Calculations on a random atom in amorphous In-Ga-O with In:Ga = 3:1 (pristine structure) with HSE06 ΔSCF on r2SCAN geometries (remark: not checked against measurements; a learned potential made the glass) yield a mean O 1s core-level binding-energy shift over 32 sites (relative to the O mean in the defect-free film) of 0.12 eV, a minimum ΔE_B(O 1s) over 32 sites, referenced to the mean for O in the defect-free film of -0.75 eV, an O 1s core-level shift (CLS) from the mean O 1s BE of the defect-free film, maximum across 32 sites of 0.96 eV, a 1σ spread of the O 1s core-level binding-energy shift over 32 sites of 0.38 eV, a mean O 1s binding-energy shift of the 8 sites coordinated by 2 In and 1 Ga, referenced to the mean for O in the defect-free film of 0.27 eV and an avg. ΔBE(O 1s) (6 sites bonded to 3 In, vs. mean O BE of the defect-free film) of -0.29 eV. With ωB97M-V/C-PCM//B3LYP-D4, we obtain for HO₂⁻-mediated Si–H bond oxidation of the Si model cluster Si(SiH₃)₂(OH)–H in water (explicit solvation by 3 extra waters, 1 molar etchant, oxidation in more than one elementary step) (remark: this method missed its lab check; the change with temperature is unreliable) a base-10 logarithm of the per-bond Eyring rate in s⁻¹ at 80 °C and an etchant concentration of 1 mol L⁻¹ of 4.0. Calculations on 2H-phase MoSe₂ (P63/mmc) with 3.12% V-for-Mo substitution (dopant concentration 5.0×10²⁰ cm⁻³) (layered crystal in bulk form, neutral dopant superlattice, r2SCAN+rVV10 cell parameters of the undoped host, SOC excluded) with r2SCAN on r2SCAN+rVV10 geometries (remark: the same calculation in HSE06 missed its lab check) yield a m*_opt along c (rigid-band model of the undoped host at the same hole density) of 1.41 m_0 and a conductivity effective mass perpendicular to c for the undoped host with rigid bands at the same hole concentration of 0.870 m_0. With r2SCAN with semicore states, we obtain for a Zn atom (bonded to 4 O at 1.92 to 2.08 Å) in amorphous In-Ga-Zn-O (In:Ga:Zn = 5:1:6) (quenched, defect-free, sample ID 2) (remark: such values missed their lab check; a learned potential made the glass) a ⁶⁷Zn NMR quadrupolar coupling parameter C_Q of -23.0 MHz. With transition-state theory on rev-vdW-DF2//r2SCAN+rVV10, we obtain for (dimethylamino)trimethylsilane adsorbed on TiN(111) with a full monolayer of O at the next-layer N lattice sites and 1/3 ML H bonded to O (simulation cell cross-section 0.93 nm²) (remark: not checked against measurements) an Arrhenius E_a for molecular desorption at 250 °C of 1.06 eV, a log10(k_des/s⁻¹) for molecular desorption at 150 °C of 5.7, a log10(k_des/s⁻¹) for molecular desorption at 250 °C of 8.2, a log10(k_des/s⁻¹) for molecular desorption at 350 °C of 9.8 and a log10(k_des/s⁻¹) for molecular desorption at 450 °C of 10.9. Calculations on interstitially incorporated H close to where the SiO₂ film meets the Si(001) substrate in model 2 (5.3 Å into the amorphous SiO2 from interface 1, bonded to 1 O at charge +1, bonded to 1 Si at charge -1, Fermi level at the VBM of Si, against H2 molecules) with hybrid DFT (HSE06) (remark: one site in one model; not checked against measurements) yield a formation energy of the +1 charge state of 0.88 eV and a formation energy of the 0 charge state of 2.31 eV. With harmonic transition-state theory on RPBE//rev-vdW-DF2, we obtain for the elementary step Rh(CH₂CHCH₂)(CO)₂* + * → Rh(CO)₂* + CH₂CHCH₂* on Rh(211) (remark: an earlier saddle may be higher) a log10 k_fwd (s⁻¹) at 200 °C of 13.0, a log10 k_fwd (s⁻¹) at 300 °C of 13.1, a log10 k_fwd (s⁻¹) at 400 °C of 13.1, a log10 of the backward rate constant in site⁻¹ s⁻¹ at 300 °C and unit coverages of 7.7 and a common logarithm of the reaction probability per molecule striking the surface from the gas at 300 °C of 0.0. Calculations on the gas-phase reaction SiF4 + H2O → SiF3(OH) + HF with r2SCAN-D4//PBE0-D3(BJ) yield a molar enthalpy of reaction, Δ_rH_m, at 298 K of 31.1 kJ mol⁻¹. Calculations on Ge-alloyed polar Pca2₁ Hf₀.₅Zr₀.₅O₂ with Ge on 9.38% of cation sites (fully relaxed Zr₁₅Hf₁₄Ge₃O₆₄ supercell, one special quasi-random structure) with r2SCAN+rVV10 yield a Bader charge of Ge (average) of 2.53 e, a Bader charge of Hf (average) of 2.73 e, a Bader charge of Zr (average) of 2.69 e and a Bader charge of O (average) of -1.35 e. Calculations on a single Al impurity in hydrogenated a-SiC with 42% H (+1 charge state, Fermi level at the middle of the gap, averaged over supercells using the most stable site in each) with HSE06 on r2SCAN geometries (remark: not checked against measurements; the glass is a bond-switching model) yield a dissolution energy with respect to a free Al atom of -1.87 eV. With hybrid DFT (HSE06), we obtain for BiPdSe in No. 198 (r2SCAN-optimized geometry) an average Fermi velocity of 5.13 ×10⁵ m/s. Calculations on the first intermediate in the aqueous cleavage of the Ta-O bond of TaO(OH)2-OTaO(OH)2 (a cluster model of Ta2O5) by NH2OH (by its O) (3 further explicit waters, etchant at 1 mol/L, a path on which the metal first binds the new group; at this point: with the bond whole and a new group other than water on the metal) with B3LYP-D4/C-PCM yield a Ta–O distance to the leaving group of 1.924 Å. With scalar-relativistic MP2, we obtain for an isolated Nb⁰–Os⁰ atom pair (lowest state found, head-on (180° c.m. scattering), c.m. energies) (remark: not checked against measurements; lacks spin-orbit coupling, which matters here) a classical turning point at 100 eV of 1.147 Å. With DFT-PBEsol, we obtain for the band of the Si-O stretch of O bonded to In and Si (one mode per cell) at the reacting site after the step O-H* + InMe3 → O-InMe2* + CH4 on (101)-oriented alpha-cristobalite SiO₂ with 4.9 Q3 Si-OH surface sites per nm² (supercell cross-section 1.6 nm²) (remark: the product may have lower forms) a ⟨d⟩ of the stretching bonds of 1.607 Å. Calculations on P42/nmc-phase ZrO₂ whose cation sites are 18.8% Tm and whose O sites are 4.69% vacant, the vacancies compensating the dopant (fully relaxed Zr₂₆Tm₆O₆₁ supercell, one special quasi-random structure) with r2SCAN+rVV10 (remark: not checked against measurements; nearer to cubic than to tetragonal) yield a tr(ε_∞)/3 of 4.88. Calculations on a free-standing 1.21 nm diameter [2-1-10] nanowire of Ru in P63/mmc (23 atoms per repeat) with RPBE on rescaled r2SCAN geometries (remark: this method missed its lab check on elements' work functions) yield a WF of 4.49 eV. Calculations on the reaction O-[C4H12NSi]* + MoCl5 → O-MoCl4* + [C4H12NSi]Cl at a full inhibitor layer of bis(dimethylamino)dimethylsilane (bound by SiMe2(NMe2)2 + H* → SiC4H12N* + C2H7N; 1.4 per nm²) on Cu2O(100) with 5.6 bridging OH per nm² (a model of copper's native oxide) (1.43 nm² cell) with r2SCAN+rVV10 (remark: not checked against measurements) yield a ΔE‡ relative to the separated reactants of -0.50 eV, a reaction barrier from the adsorbed state of 2.01 eV, a reaction energy to the adsorbed products, relative to the separated reactants of -1.62 eV and a ΔE_rxn (separated reactants → separated products) of -1.68 eV. Calculations on the reaction Al(C2H5)2Cl* → Al(C2H5)2* + Cl* on Al/Ir-terminated IrAl(110) with optB88-vdW//rev-vdW-DF2 (remark: the same calculation in rev-vdW-DF2 missed its lab check) yield an activation energy (E_a) relative to the adsorbed reactant state of 0.29 eV and a transition-state energy relative to the gas-phase reactant of -1.78 eV. Calculations on Cl diffusing interstitially in purple plague (AuAl₂) in No. 225 (at the energy maximum along the 3D migration pathway, 3 Al and 2 Au around Cl, host Al pushed off regular sites) with DFT (r2SCAN) (remark: rough, from a coarse k-mesh) yield a relaxation volume ΔV_rel of 23.0 Å^3. With r2SCAN+rVV10, we obtain for the reaction Si-CH3 + HF → Si-F + CH4 of one molecule with one Si-CH3 bond in organosilicate glass (SiCOH) with one methyl group to three Si (modelled as Si30C10O55H30) (at one 1.84 Å bond picked for a low transition state, with the attacked Si bonded to 3 O and 1 C, and the leaving C to 3 H and 1 Si at angles of 110°, 111° and 112° to the bond) (remark: this method missed its lab check on reaction energies; the glass is a bond-switching model) a reaction energy E_rxn (w.r.t. the isolated molecule and bare glass, by-product outgassed, negative if downhill) of -1.66 eV. Calculations on a-Al₂O₃/a-InGaZnO₄ interface with a nearby oxygen vacancy (2.5 Å into the amorphous InGaZnO4 from interface 2, total charge +1, reaction: H in the O vacancy → the vacancy + H on a nearby anion) with DFT (r2SCAN) (remark: one path at one site in one model; an end point may not be fully relaxed; may include a change elsewhere in the stack; the end is hardly a minimum; more than one step, with one saddle converged; the products have a lower arrangement; not checked against measurements) yield a reverse barrier of 0.02 eV. With RPBE//r2SCAN+rVV10, we obtain for the reaction Ga* + 3 F* + 3 Al(CH3)3(g) → Ga vacancy + Ga(CH3)3(g) + 3 AlF(CH3)2(g) at a top Ga atom (originally bonded to 6 F) on GaF3(01-12) at its sixfold site (2.01 nm² cell) (remark: r2SCAN+rVV10 missed its lab check on which materials etch) an overall reaction energy, normalized per atom removed of -1.25 eV. Calculations on the In_Be defect in wurtzite beryllium oxide in No. 186 (defect charge -1, concentration 1e20 cm⁻³, carrier-phonon scattering not included) with PBEsol (partly with r2SCAN force constants) + T-matrix and Boltzmann transport (remark: the same calculation in r2SCAN missed its lab check on dopants that give free carriers; from a small supercell, whose images affect the defect strongly) yield an average defect scattering rate of 3 THz phonons from mass contrast alone of 23 ns⁻¹, an average defect scattering rate of 4 THz phonons from mass contrast alone of 340 ns⁻¹, an average defect scattering rate of 6 THz phonons from mass contrast alone of 140 ns⁻¹, an average defect scattering rate of 8 THz phonons from mass contrast alone of 57 ns⁻¹, an average defect scattering rate of 12 THz phonons from mass contrast alone of 55 ns⁻¹ and an average defect scattering rate of 16 THz phonons from mass contrast alone of 69 ns⁻¹. With LAK on r2SCAN geometries, we obtain for an O atom (bonded to 1 In and 2 Ga; 3.98 Å from the defect) at an O vacancy holding one H (charge +1; as H on metal; the missing O was bonded to 1 Ga and 3 Zn; nearest metals Ga at 1.7 Å, Zn at 2.1 Å, Zn at 2.1 Å, Zn at 2.3 Å and Ga at 3.0 Å) in amorphous In-Ga-Zn-O (In:Ga:Zn = 1:3:2) (remark: such values missed their lab check; a learned potential made the glass) a ¹⁷O quadrupolar coupling constant C_Q of 4.54 MHz. Calculations on a surface Si atom (bonded to 3 Si; 0.7 Å below the surface's top heavy atom; one of 4 alike) of bare Si(100), with buckled dimers (p(2×2)) with PBEsol ΔSCF on r2SCAN+rVV10 geometries (remark: less sure, as electrons probably drifted into a level that the hole pulls down) yield a Si 2p3/2 core ionization energy (vacuum-level reference, calibrated using one measured peak) of 104.53 eV and a silicon 2p3/2 core-electron binding energy shift (ΔCEBE) from the same level in the substrate of 0.19 eV. With DD-PBE0 on HSE06 geometries, we obtain for the Hf_In–V_Zn pair in IGZO (InGaZnO₄) in No. 10 (Ga and Zn ordered in rows, charge 0, spin 1/2, on the In site with 6 O at a mean 2.19 Å, about C1 symmetry, nucleus: O with 1 Hf at 2.00 Å and 2 In at 2.11 Å, 3.06 Å from the atom with the most spin) (remark: this charge is never the stable one) an isotropic part of the ¹⁷O hyperfine tensor of -6.44 MHz, an anisotropic ¹⁷O hyperfine coupling constant b (A∥ = a + 2b) of -4.10 MHz and an integrated spin magnetization in the atom's Voronoi volume of 0.022 electrons. With LDA + Landauer transport, we obtain for Mn_Ni substitution at the Σ3 (112)[11̄0] STGB in CsCl-type NiAl (boundary loaded with 1.24 solute atoms per nm²) (remark: the same calculation in r2SCAN missed its lab check on pure metals' clean boundaries; what a magnetic solute adds depends strongly on the functional; may not be converged) a segregation-induced change in GB specific resistance of 0.167 fΩ m², a specific resistance of 0.440 fΩ m², a ⟨R⟩, average electron reflection probability of 31.7 % and a ballistic Landauer conductance per unit area of 0.7193 ×10¹⁵ S/m². Calculations on an ordered monolayer of the carboxylic acid C13H10O2 (R-COOH → RCOO* + H*, R = biphenyl-4-yl, H* on a surface anion) on bare anatase TiO2(101) (3.45 molecules per nm², 2 per cell) with r2SCAN+rVV10 on rev-vdW-DF2 geometries (remark: not checked against measurements; protons moved, so the layer isn't quite the equation's product) yield a SAM formation energy per molecule vs the unfunctionalized surface and gas-phase precursor (negative if exothermic) of -2.01 eV. With r2SCAN ΔSCF on HSE06 geometries, we obtain for the mean line of the regular O atoms inside the amorphous Al2O3 in a stack of amorphous Al2O3 on ZnO(11-20) (remark: one small model of the interface; includes this model's interface dipole) an O 1s binding energy shift relative to the average inside the ZnO layer of 0.56 eV. Calculations on an anatase cell of 8 TiO₂ units with 2 Ga and 1 W occupying Ti positions (lowest-energy configuration found, zero stress, space group Cm, ideal anatase axes with a ≤ b) with r2SCAN+rVV10 (remark: this method missed its lab check) yield an ω_soft (E ∥ a) of 158 1/cm, a b-axis soft-mode frequency of 143 1/cm, a frequency of the c-polarised soft phonon of 322 1/cm, a soft-mode fraction of the ionic dielectric constant along a of 0.12, a relative contribution of the soft mode to the lattice dielectric constant along b of 0.13 and a Δε_soft/ε_ion along c of 0.40. With transition-state theory on CCSD(T)//PBE0-D3(BJ), we obtain for the gas-phase reaction Lu(OEt)3 → LuH(OEt)2 + MeCHO (remark: not checked against measurements; the saddle lies below the separated products) a decadic logarithm of k∞ in s⁻¹ at a temperature of 200 °C of -7.1, a decadic logarithm of k∞ in s⁻¹ at a temperature of 300 °C of -2.6 and a decadic logarithm of k∞ in s⁻¹ at a temperature of 400 °C of 0.6. With r2SCAN-D4//ωB97X-D3(BJ), we obtain for the gas-phase dissociative electron attachment e⁻ + PH(NMe2) → P(NMe2) + H⁻ (remark: not checked against measurements) a minimum energy thermochemically required for the reaction at 0 K of 2.50 eV.